Computed values

MnBPO4(OH)2 (space group P3221) | r²SCAN+U | bulk modulus: 89 GPa
BaGeAs2 (space group I-42d) | r²SCAN+rVV10 | bulk modulus: 46 GPa